According to r2SCAN, RhPO4 (Cmcm) has a density of 5.15 g/cm³, an energy above competing phases of 11 meV/atom and a cohesive energy of 5.07 eV/atom.
At the r2SCAN, from the Fermi surface level, Mg2PbN (R-3m) shows a mean plasma frequency of 5.70 eV.
According to r2SCAN, Pd5Zn2In2 (P4/mmm) has a volume of 15.6 Å³ per atom.
At the r2SCAN+U level, KFe2SbO6 (R-3) (temperature: 300) shows a share of the heat-carrying phonons' scattering that is by four-phonon collisions at 300 K by the Boltzmann equation in r2SCAN+U of 10.9 % and a free path beyond which half of the heat is carried at 300 K by the Boltzmann equation in r2SCAN+U of 22.4 nm.